| formula | case | method | remark | quadrupole coupling C_Q of ²H [MHz] | field-gradient asymmetry η |
|---|---|---|---|---|---|
| amorphous InGaZnO4 | H atom (neighbours In at 1.78 Å (which has 3 O), In at 2.14 Å (5 O); nearest O at 2.66 and 2.81 Å) at an O vacancy holding two H (charge 0; as two H on metals; the missing O was bonded to 3 In and 1 Zn; nearest metals In at 2.1 Å, In at 2.3 Å, Zn at 2.3 Å, In at 2.4 Å and Zn at 2.9 Å) | DFT-r2SCAN | such values missed their lab check, which had only other elements; a learned potential made the glass; includes a lasting rearrangement of the glass | 0.058 | 0.15 |